When a (010) slab of Sn6S2SeTe3 (C2/m, No. 12) (film thickness 12.9 Å) is calculated with LDA, the EA is 4.1 eV.
We ran r²SCAN on Y replacing Ba in cubic BaNbO3 (site fraction 1/8) (remark: doubtful: a label or description may not fit the structure that was computed) and found that its mean distance between the dopant and its 12 nearest neighbours is 2.841 Å.
When Zr substituting for Ag (5-fold site) in Ag6SiSO8 (I41/amd) (1 in 12) is calculated with r²SCAN+D3(BJ), the substitutional energy is -4.4 eV.
When a (11-20) slab of SrPt2Ge (P63/mmc, No. 194) (film thickness 10.8 Å) is calculated with r²SCAN+D3(BJ)-ATM (remark: doubtful), the electronic DOS in a window of about ±0.2 eV centered on the Fermi energy is 0.379 states/eV per atom.